DFT results

Calculations on BaSrMgBi2 (Cmc21) with r²SCAN + spin-orbit coupling (remark: The undoped crystal's own electrons and holes change the coefficient by 10 μV/K or more up to 10¹⁹ per cm³ at 600 K and up to 10¹⁹ at 900 K, and the second set's often at heavier doping and lower temperature too. Those values, of which some even have their sign reversed, hang on the gap, and on giving electrons and holes the same relaxation time. r2SCAN usually makes a gap too narrow. HSE06 gives these bands a gap of 0.32 eV) yield a relaxation-time-normalized electrical conductivity of the undoped crystal at 300 K of 0.0051 ×10¹⁸ per Ω m s, a relaxation-time-normalized electrical conductivity of the undoped crystal at 600 K of 0.19 ×10¹⁸ per Ω m s and a relaxation-time-normalized electrical conductivity of the undoped crystal at 900 K of 0.83 ×10¹⁸ per Ω m s.
Calculations on ThCr2Si2-type BaP2Zn2 with r²SCAN + spin-orbit coupling (remark: The undoped crystal's own electrons and holes change the coefficient by 10 μV/K or more up to 10¹⁸ per cm³ at 300 K, up to 10¹⁹ at 600 K and up to 10²⁰ at 900 K, and the second set's often at heavier doping and lower temperature too. Those values, of which some even have their sign reversed, hang on the gap, and on giving electrons and holes the same relaxation time. r2SCAN usually makes a gap too narrow. HSE06 gives these bands a gap of 0.53 eV) yield a relaxation-time-normalized electrical conductivity of the undoped crystal at 300 K of 0.091 ×10¹⁸ per Ω m s, a relaxation-time-normalized electrical conductivity of the undoped crystal at 600 K of 0.85 ×10¹⁸ per Ω m s and a relaxation-time-normalized electrical conductivity of the undoped crystal at 900 K of 2.4 ×10¹⁸ per Ω m s.
With HSE06 + spin-orbit coupling, we obtain for BaPt (P63/mmc) a relaxation-time-normalized electrical conductivity of the undoped crystal at 300 K of 92 ×10¹⁸ per Ω m s, a relaxation-time-normalized electrical conductivity of the undoped crystal at 600 K of 99 ×10¹⁸ per Ω m s and a relaxation-time-normalized electrical conductivity of the undoped crystal at 900 K of 110 ×10¹⁸ per Ω m s.
Calculations on Bi2S3 (R-3m, no. 166) with HSE06 + spin-orbit coupling yield a relaxation-time-normalized electrical conductivity of the undoped crystal at 300 K of 7.5e-06 ×10¹⁸ per Ω m s, a relaxation-time-normalized electrical conductivity of the undoped crystal at 600 K of 0.011 ×10¹⁸ per Ω m s and a relaxation-time-normalized electrical conductivity of the undoped crystal at 900 K of 0.17 ×10¹⁸ per Ω m s.
With r²SCAN + spin-orbit coupling, we obtain for Na3As-type Na3Sb (remark: The undoped crystal's own electrons and holes change the coefficient by 10 μV/K or more up to 10¹⁸ per cm³ at 900 K, and the second set's often at heavier doping and lower temperature too. Those values hang on the gap, and on giving electrons and holes the same relaxation time. r2SCAN usually makes a gap too narrow. HSE06 gives these bands a gap of 0.85 eV) a conductivity-to-relaxation-time ratio (undoped, a direction, 600 K) of 0.0011 ×10¹⁸ per Ω m s, a conductivity-to-relaxation-time ratio (undoped, a direction, 900 K) of 0.032 ×10¹⁸ per Ω m s, an undoped electrical conductivity over relaxation time along the c axis at 600 K of 0.0010 ×10¹⁸ per Ω m s and an undoped electrical conductivity over relaxation time along the c axis at 900 K of 0.033 ×10¹⁸ per Ω m s.
Calculations on CaTe4Y2 (P2/m, no. 10) with r²SCAN + spin-orbit coupling (remark: The undoped crystal's own electrons and holes change the coefficient by 10 μV/K or more up to 10¹⁹ per cm³ at 900 K, and the second set's often at heavier doping and lower temperature too. Those values hang on the gap, and on giving electrons and holes the same relaxation time. r2SCAN usually makes a gap too narrow. HSE06 gives these bands a gap of 0.90 eV) yield a relaxation-time-normalized electrical conductivity of the undoped crystal at 300 K of 6.6e-06 ×10¹⁸ per Ω m s, a relaxation-time-normalized electrical conductivity of the undoped crystal at 600 K of 0.0087 ×10¹⁸ per Ω m s and a relaxation-time-normalized electrical conductivity of the undoped crystal at 900 K of 0.13 ×10¹⁸ per Ω m s.
Calculations on Hg3S2Te (Cc, no. 9) with r²SCAN + spin-orbit coupling (remark: The undoped crystal's own electrons and holes change the coefficient by 10 μV/K or more up to 10¹⁹ per cm³ at 300 K, up to 10²⁰ at 600 K and up to 10²⁰ at 900 K, and the second set's often at heavier doping and lower temperature too. Those values, of which some even have their sign reversed, hang on the gap, and on giving electrons and holes the same relaxation time. r2SCAN usually makes a gap too narrow) yield an intrinsic conductivity normalised by the scattering time τ along the axis of highest σ at 300 K of 0.94 ×10¹⁸ per Ω m s, an intrinsic conductivity normalised by the scattering time τ along the axis of highest σ at 600 K of 2.4 ×10¹⁸ per Ω m s, an intrinsic conductivity normalised by the scattering time τ along the axis of highest σ at 900 K of 4.1 ×10¹⁸ per Ω m s, a second-largest principal value of intrinsic σ/τ at 300 K of 0.68 ×10¹⁸ per Ω m s, a second-largest principal value of intrinsic σ/τ at 600 K of 2.0 ×10¹⁸ per Ω m s and a second-largest principal value of intrinsic σ/τ at 900 K of 3.6 ×10¹⁸ per Ω m s.
Calculations on Sc2GeTe4 (C2/m) with HSE06 + spin-orbit coupling yield an intrinsic conductivity normalised by the scattering time τ along the axis of highest σ at 300 K of 7.4e-06 ×10¹⁸ per Ω m s, an intrinsic conductivity normalised by the scattering time τ along the axis of highest σ at 600 K of 0.013 ×10¹⁸ per Ω m s, an intrinsic conductivity normalised by the scattering time τ along the axis of highest σ at 900 K of 0.20 ×10¹⁸ per Ω m s, a second-largest principal value of intrinsic σ/τ at 300 K of 4.9e-06 ×10¹⁸ per Ω m s, a second-largest principal value of intrinsic σ/τ at 600 K of 0.010 ×10¹⁸ per Ω m s and a second-largest principal value of intrinsic σ/τ at 900 K of 0.19 ×10¹⁸ per Ω m s.
Calculations on Ag2SnTe3 (Cmc21) with r²SCAN + spin-orbit coupling (remark: The undoped crystal's own electrons and holes change the coefficient by 10 μV/K or more up to 10¹⁸ per cm³ at 300 K, up to 10¹⁹ at 600 K and up to 10²⁰ at 900 K, and the second set's often at heavier doping and lower temperature too. Those values, of which some even have their sign reversed, hang on the gap, and on giving electrons and holes the same relaxation time. r2SCAN usually makes a gap too narrow. HSE06 gives these bands a gap of 0.38 eV) yield a relaxation-time-normalized electrical conductivity of the undoped crystal at 300 K of 0.15 ×10¹⁸ per Ω m s, a relaxation-time-normalized electrical conductivity of the undoped crystal at 600 K of 0.73 ×10¹⁸ per Ω m s and a relaxation-time-normalized electrical conductivity of the undoped crystal at 900 K of 1.9 ×10¹⁸ per Ω m s.
Calculations on SiB3 (Imma) with r²SCAN + spin-orbit coupling yield a relaxation-time-normalized electrical conductivity of the undoped crystal at 900 K of 0.00069 ×10¹⁸ per Ω m s.
Calculations on InGa2AlS6 (C2/c) with r²SCAN + spin-orbit coupling yield a relaxation-time-normalized electrical conductivity of the undoped crystal at 900 K of 0.00024 ×10¹⁸ per Ω m s.
Calculations on CuHgInTe3 (Cm, no. 8) with r²SCAN + spin-orbit coupling (remark: The undoped crystal's own electrons and holes change the coefficient by 10 μV/K or more up to 10¹⁹ per cm³ at 300 K, up to 10¹⁹ at 600 K and up to 10²⁰ at 900 K, and the second set's often at heavier doping and lower temperature too. Those values, of which some even have their sign reversed, hang on the gap, and on giving electrons and holes the same relaxation time. r2SCAN usually makes a gap too narrow. HSE06 gives these bands a gap of 0.34 eV) yield an intrinsic conductivity normalised by the scattering time τ along the axis of highest σ at 300 K of 0.42 ×10¹⁸ per Ω m s, an intrinsic conductivity normalised by the scattering time τ along the axis of highest σ at 600 K of 1.2 ×10¹⁸ per Ω m s, an intrinsic conductivity normalised by the scattering time τ along the axis of highest σ at 900 K of 2.4 ×10¹⁸ per Ω m s, a second-largest principal value of intrinsic σ/τ at 300 K of 0.42 ×10¹⁸ per Ω m s, a second-largest principal value of intrinsic σ/τ at 600 K of 1.2 ×10¹⁸ per Ω m s and a second-largest principal value of intrinsic σ/τ at 900 K of 2.3 ×10¹⁸ per Ω m s.